Computed values

Formula & Case & Functional & Remark & ²H quadrupolar coupling constant (C_Q) [MHz] & Electric-field-gradient (EFG) asymmetry η \\
\hline
In-Ga-Zn oxide (amorphous, 2:1:1 metal atomic ratio) & H atom (of a hydroxyl; nearest O at 0.985 and 1.67 Å; its O has Ga at 1.94 Å (which has 5 O), In at 2.20 Å (6 O)) at interstitial H (charge -1; as a hydroxyl; nearest metals Ga at 2.5 Å, Ga at 2.6 Å, In at 2.7 Å, In at 2.7 Å and In at 2.8 Å) & HSE06 on r2SCAN geometries & such values missed their lab check, which had only other elements; a learned potential made the glass; metals trap two of the electrons, and in HSE06 such forms are almost never as stable as charge +1; includes a lasting rearrangement of the glass & 0.221 & 0.04 \\
In-Ga-Zn oxide (amorphous, 1:1:2 metal atomic ratio) & H atom (of a hydroxyl; nearest O at 0.967 and 2.61 Å; its O has Zn at 2.14 Å (which has 5 O), In at 2.18 Å (6 O), In at 2.37 Å (6 O)) at interstitial H (charge +1; as a hydroxyl; nearest metals Zn at 2.5 Å, Zn at 2.6 Å, In at 2.7 Å, In at 2.8 Å and Ga at 2.9 Å) & DFT (r2SCAN) & such values missed their lab check, which had only other elements; a learned potential made the glass; includes a lasting rearrangement of the glass & 0.302 & 0.03 \\
low-density a-InGaZnO$_4$ model with ρ = 5.53 g·cm⁻³ & H atom (of a hydroxyl; nearest O at 0.967 and 2.50 Å; its O has Zn at 2.05 Å (which has 4 O), In at 2.12 Å (5 O)) at interstitial H (charge +1; as a hydroxyl; nearest metals In at 2.5 Å, Zn at 2.6 Å, Zn at 2.8 Å, Ga at 2.9 Å and Zn at 3.2 Å) & LAK on r2SCAN geometries & such values missed their lab check, which had only other elements; a learned potential made the glass & 0.304 & 0.04 \\
amorphous InZnO_x (In/Zn = 2/1) & H atom (neighbours In at 1.92 Å (which has 4 O), In at 2.02 Å (4 O); nearest O at 2.67 and 2.75 Å) at an O vacancy holding one H (charge -1; as H on metal; the missing O was bonded to 3 In; nearest metals In at 2.0 Å, In at 2.0 Å, In at 2.2 Å, In at 3.3 Å and In at 3.8 Å) & HSE06 on r2SCAN geometries & such values missed their lab check, which had only other elements; a learned potential made the glass; the structure isn't a minimum in HSE06; it may ionize in a larger cell; metals trap two of the electrons, and in HSE06 such forms are almost never as stable as charge +1; includes a lasting rearrangement of the glass & 0.058 & 0.11 \\